Computed values

When tetragonal Al2 In1 N4 Y1 [#82] is calculated with r2SCAN, the bulk modulus is 161 GPa. When triclinic C3 Ge2 Si3 Sn4 [#1] is calculated with PBEsol (remark: doubtful: it relaxed to a cell whose proportions differ from the given one's by over 8%), the bulk modulus is 84 GPa. We ran PBEsol on orthorhombic Ba2 O18 Pb1 V6 [#21] and found that its bulk modulus is 57 GPa. We ran SevenNet-l3i5+D3(BJ) (machine-learned potential) on monoclinic K2 Na2 O4 Sn1 [#12] and found that its bulk modulus is 50 GPa. We ran PBEsol on In4P3Te [Pm-3m] and found that its bulk modulus is 74 GPa. We ran PBEsol on tetragonal Cu2 Si4 Ti1 Zr1 [#99] and found that its bulk modulus is 144 GPa. When Mg5NiO6 [C2/m] is calculated with PBEsol, the bulk modulus is 166 GPa. We ran PBEsol on tetragonal Cu1 Hf1 Pt1 Zn1 [#119] and found that its bulk modulus is 169 GPa. When monoclinic Mo1 Na2 O2 Te2 [#15] is calculated with r2SCAN, the bulk modulus is 14 GPa. We ran PET-MAD-S 1.6 (machine-learned potential) on tetragonal Fr1 Nb1 Se4 Tl2 [#121] and found that its bulk modulus is 19 GPa. We ran PBEsol on MgLuCu2 [Fm-3m] and found that its bulk modulus is 83 GPa. When TaNbWC2 [P2/m] is calculated with r2SCAN, the bulk modulus is 298 GPa. When cubic Mg1 Pt1 Sc1 Zn1 [#216] is calculated with LDA, the bulk modulus is 117 GPa. We ran MACE-MPA-0 (machine-learned potential) on orthorhombic Co2 Lu2 Mn1 [#71] and found that its bulk modulus is 98 GPa. We ran PBEsol on triclinic O12 Pb3 Sn5 [#1] and found that its bulk modulus is 84 GPa. We ran HSE06 on tetragonal C3 Ta2 V1 [#129] and found that its bulk modulus is 335 GPa. We ran PBEsol on tetragonal Bi1 Br1 Ca3 Cl2 [#123] and found that its bulk modulus is 33 GPa. We ran PBEsol on AlPS4 [I-4] and found that its bulk modulus is 24 GPa. When trigonal Ge3 Si1 Sn2 [#156] is calculated with HSE06, the bulk modulus is 63 GPa. We ran PET-OMat-S (machine-learned potential) on monoclinic As6 Ca4 Nb1 Ta1 [#5] and found that its bulk modulus is 49 GPa. When orthorhombic Cu1 Ge1 Ir1 S4 [#74] is calculated with PBEsol, the bulk modulus is 111 GPa. We ran PET-OMAD-S (machine-learned potential) on Nb3Ir [Pm-3n] and found that its bulk modulus is 206 GPa. When hexagonal Pt1 Sn1 Y1 [#186] is calculated with SevenNet-l3i5 (machine-learned potential), the bulk modulus is 92 GPa. We ran PBEsol on orthorhombic As4 Ga4 In1 Sb1 [#44] and found that its bulk modulus is 62 GPa.